DFT results

orthorhombic CrB, (100) slab, 4.3 Å slab by HSE06 (remark: doubtful: it includes the strain energy of another functional's geometry) -> surface energy 4.67 J/m2
tetragonal CuGeP2 [I-42d], (110) slab, 7.5 Å slab by PET-OMAD-S (machine-learned potential) -> surface energy 0.89 J/m2
In6GaSn2 [C2/m], (100) surface, 18.6 Å film by optB88-vdW (remark: doubtful: it includes the strain energy of another functional's geometry) -> surface energy 0.48 J/m2
monoclinic CaO2 [C2/c], (010) slab, 8.9 Å slab by LDA (remark: doubtful: it includes the strain energy of another functional's geometry) -> surface energy 1.51 J/m2
Mg2Pd3Sb [P-3m1], (10-10) surface, 11.7 Å film by PET-OMat-S (machine-learned potential) -> surface energy 0.95 J/m2
tetragonal PdGaAl [I4mm], (100) slab, 8.3 Å slab by r2SCAN+D3(BJ)-ATM -> surface energy 1.31 J/m2
monoclinic KGeF2Cl [P2_1/m], (010) slab, 8.8 Å slab by HSE06 -> surface energy 0.11 J/m2
hexagonal ScTi3In3 [P6_3/m], (10-10) slab, 14.2 Å slab by r2SCAN+D3(BJ)-ATM (remark: doubtful: it includes the strain energy of another functional's geometry) -> surface energy 1.99 J/m2